Calculated properties

Ge [Fd3̄m] (shear plane (110), shear direction [001], remaining stresses zero) was studied in r2SCAN meta-GGA, where its ΔV/V0 at shear strain γ = 1.4% equals 0.0 %, its ΔV/V0 at shear strain γ = 3.5% equals 0.0 %, its ΔV/V0 at shear strain γ = 7% equals 0.3 %, its ΔV/V0 at shear strain γ = 10.5% equals 0.5 %, its ΔV/V0 at shear strain γ = 14% equals 0.8 % and its ΔV/V0 at shear strain γ = 17.5% equals 1.3 %.
the titanium nitride TiN [Fm3̄m] (shear plane (001), shear direction [110], remaining stresses zero) was studied in r2SCAN meta-GGA, where its ΔV/V0 at shear strain γ = 1.4% equals 0.0 %, its ΔV/V0 at shear strain γ = 3.5% equals 0.0 %, its ΔV/V0 at shear strain γ = 7% equals 0.0 %, its ΔV/V0 at shear strain γ = 10.5% equals 0.0 %, its ΔV/V0 at shear strain γ = 14% equals 0.1 % and its ΔV/V0 at shear strain γ = 17.5% equals 0.2 %.
Within r2SCAN meta-GGA, HfO2 [P21/c] (baddeleyite structure, axes a < b < c, β = 100°, in tension along [101], other stresses relaxed) is found to have a volumetric strain at a tensile strain of 6.2% of 2.5 % and a volumetric strain at a tensile strain of 7.5% of 3.0 %.
Within r2SCAN meta-GGA, W [Im3̄m] (under uniaxial compression along [111], all other stress components relaxed) (remark: past the first instability in r2SCAN) is found to have a dilatation ΔV/V0 at an applied compressive strain of 30% of -11.1 %.
Within r2SCAN meta-GGA, Rh [Fm3̄m] (stretched equally in all directions within (110), thickness unconstrained) (remark: run without spin, though a magnetic state lies lower at the highest stress) is found to have a ΔV/V0 at 0.8% biaxial strain of 1.1 %, a ΔV/V0 at 2% biaxial strain of 2.9 %, a ΔV/V0 at 4% biaxial strain of 6.0 %, a ΔV/V0 at 6% biaxial strain of 9.1 % and a ΔV/V0 at 8% biaxial strain of 12.4 %.
C [Fd3̄m] (under uniaxial compression along [111], all other stress components relaxed) was studied in r2SCAN meta-GGA, where its dilatation ΔV/V0 at an applied compressive strain of 12% equals -10.3 %, its dilatation ΔV/V0 at an applied compressive strain of 14% equals -11.8 %, its dilatation ΔV/V0 at an applied compressive strain of 16% equals -13.3 %, its dilatation ΔV/V0 at an applied compressive strain of 18% equals -14.7 %, its dilatation ΔV/V0 at an applied compressive strain of 20% equals -15.9 % and its dilatation ΔV/V0 at an applied compressive strain of 22% equals -17.0 %.
Al [Fm3̄m] (pulled along [100] under a steady isostatic pressure of 8 GPa, otherwise free to deform, stress and strain zeroed after pressurization) was studied in r2SCAN meta-GGA (remark: past the first instability in r2SCAN), where its volumetric strain at a tensile strain of 17.5% equals 9.2 %, its volumetric strain at a tensile strain of 20% equals 10.9 %, its volumetric strain at a tensile strain of 22.5% equals 12.7 %, its volumetric strain at a tensile strain of 25% equals 14.5 %, its volumetric strain at a tensile strain of 27.5% equals 16.2 % and its volumetric strain at a tensile strain of 30% equals 18.0 %.
Within r2SCAN meta-GGA, the tantalum nitride TaN [P6̄m2] (WC prototype, tensile loading in the [0001] direction at a fixed negative pressure of magnitude 2 GPa, other stresses relaxed, stress and strain referenced to the hydrostatic state) is found to have a volumetric strain at a tensile strain of 15% of 11.5 %.